DFT results

compound  symmetry  functional  enthalpy of formation [eV per atom]
monoclinic Se7TeTi2Zr2  Pm  rev-vdW-DF2  -1.19